At the PBEsol on HSE06 geometries level, a vacancy on the Ga sublattice complexed with a vacancy on the N sublattice in gallium nitride (GaN) (charge +1, spin 1/2, about C1 symmetry, nucleus: Ga with 4 N at 1.94 to 1.95 Å, 3.5 Å from the atom with the most spin) shows a ⁶⁹Ga quadrupole coupling constant of -2.44 MHz and a site spin magnetisation (Voronoi-cell integration) of -0.001 electrons.